Computed values

Within r2SCAN with spin–orbit coupling, Fr$_2$B$_2$S$_5$ (space group Cmcm) is found to have a valence spin splitting of 0.00 meV, a valence spin splitting coefficient α of 0.00 eV Å, a conduction spin splitting of 0.00 meV and a conduction spin splitting coefficient α of 0.00 eV Å.